Computed values

[HSE06] Mo-Ni-Ga compound Mo₂NiGa (F-43m): second-order elastic constant C11 = 208.0 GPa, second-order elastic constant C12 = 225.7 GPa, second-order elastic constant C44 = 84.60 GPa
[MACE-MPA-0 (machine-learned potential)] AsBiO₆Sc₂ (R3m): second-order elastic constant C11 = 169.6 GPa, second-order elastic constant C12 = 83.86 GPa, second-order elastic constant C13 = 37.25 GPa, second-order elastic constant C33 = 98.73 GPa, second-order elastic constant C44 = 0.10 GPa
[PET-OMat-S (machine-learned potential)] LiYSe2 (R3m): second-order elastic constant C11 = 84.28 GPa, second-order elastic constant C12 = 23.53 GPa, second-order elastic constant C13 = 11.89 GPa, second-order elastic constant C33 = 79.20 GPa, second-order elastic constant C44 = -18.56 GPa
[GGA-PBEsol] Mn-Bi compound Mn₂Bi (P4/nmm) (remark: not the ground state): second-order elastic constant C11 = 104.9 GPa, second-order elastic constant C12 = 56.39 GPa, second-order elastic constant C13 = -26.33 GPa, second-order elastic constant C33 = -270.5 GPa, second-order elastic constant C44 = 33.90 GPa, largest on-site spin moment = 2.939 μ_B
[SevenNet-0 (machine-learned potential)] TiTaCo2Ge2 (P4mm) (remark: doubtful: it relaxed to a cell whose proportions differ from the given one's by over 8%): second-order elastic constant C11 = 184.6 GPa, second-order elastic constant C12 = 136.4 GPa, second-order elastic constant C13 = 142.3 GPa, second-order elastic constant C33 = 315.9 GPa, second-order elastic constant C44 = -22.49 GPa
[GGA-PBEsol] GaS₃Sb (R3c) (remark: doubtful: the cell is unstable against strain in DFT): second-order elastic constant C11 = 84.93 GPa, second-order elastic constant C12 = 72.66 GPa, second-order elastic constant C13 = 26.51 GPa, second-order elastic constant C33 = 62.73 GPa, second-order elastic constant C44 = 0.63 GPa
[PET-OMAD-S (machine-learned potential)] AgLa2Y (P4/mmm): second-order elastic constant C11 = 59.37 GPa, second-order elastic constant C12 = 20.36 GPa, second-order elastic constant C13 = 31.01 GPa, second-order elastic constant C33 = 39.87 GPa, second-order elastic constant C44 = 15.82 GPa
[SevenNet-0 (machine-learned potential)] Mo-Cu compound MoCu₂ (I4/mmm): second-order elastic constant C11 = 181.2 GPa, second-order elastic constant C12 = 179.0 GPa, second-order elastic constant C13 = 118.9 GPa, second-order elastic constant C33 = 140.3 GPa, second-order elastic constant C44 = 50.41 GPa